Within DFT-LDA, Ag replacing Mo (Ag_{Mo}) (11-fold site) in MoAl4 [Cm, monoclinic] (1 in 6) is found to have a N(E) within ~0.4 eV of E_F of 0.263 states/eV per atom.
A neutral Au vacancy in Ca2Au3Zn6 [P31m] (33-atom cell) was studied in r2SCAN meta-GGA, where its N(E) within ~0.4 eV of E_F equals 0.406 states/eV per atom.
Within r2SCAN meta-GGA, a neutral H interstitial in Ti2V8GeSi5 [P1] (32-atom cell) is found to have a N(E) within ~0.4 eV of E_F of 0.708 states/eV per atom.
A neutral In vacancy (V_{In}) (site 4 of 6) in PdNi3In6 [P3m1, trigonal] (30-atom cell) was studied in r2SCAN+rVV10+SOC, where its N(E) within ~0.4 eV of E_F equals 0.379 states/eV per atom.
Within r2SCAN+D3(BJ), Sb substituting for S (site 1 of 3) in Ta4MoS3Se7 [Cm] (1 in 9) is found to have a N(E) within ~0.4 eV of E_F of 0.517 states/eV per atom.
A neutral Ti antisite on the Hf site (Ti_{Hf}) in Hf2Ti3Rh [R-3m, rhombohedral] (24-atom cell) was studied in WC, where its N(E) within ~0.4 eV of E_F equals 1.261 states/eV per atom.
A neutral Mg vacancy (V_{Mg}) in MgRh2Si [Fm-3m, cubic] (32-atom cell) was studied in DFT-LDA, where its N(E) within ~0.4 eV of E_F equals 0.256 states/eV per atom.
SnCoGe [F-43m] was studied in HISS, where its N(E) within ~0.4 eV of E_F equals 0.357 states/eV per atom.
Co replacing Pd (Co_{Pd}) in MnFe2Pd2Ni7 [P-4m2, tetragonal] (1 in 8) was studied in r2SCAN+rVV10, where its N(E) within ~0.4 eV of E_F equals 0.533 states/eV per atom, its DOS spin polarization near E_F equals -47.26 %, its total spin magnetic moment of the cell equals 65.12 Bohr magnetons and its maximum local spin moment equals 3.876 Bohr magnetons.
A neutral Sn-on-Au antisite in AuCu3Sn2Bi2 [P3m1] (32-atom cell) was studied in DFT (PBEsol), where its N(E) within ~0.4 eV of E_F equals 0.381 states/eV per atom.
Within DFT (PBEsol), a neutral Ni-on-Mn antisite (next to 4 Mn, 4 Ni and 4 Pt) in Mn3Fe3Pt2Ni4 [P2/m] (36-atom cell) is found to have a N(E) within ~0.4 eV of E_F of 0.925 states/eV per atom, a DOS spin polarization near E_F of -16.86 %, a total spin magnetic moment of the cell of 45.16 Bohr magnetons and a maximum local spin moment of 3.223 Bohr magnetons.
A neutral V interstitial in Mo3VS6Se2 [Cm] (24-atom cell) was studied in r2SCAN+rVV10 (remark: doubtful: the cells may differ in a second way, such as a distortion that only some of them made, so their differences needn't come from the stated change), where its N(E) within ~0.4 eV of E_F equals 0.257 states/eV per atom.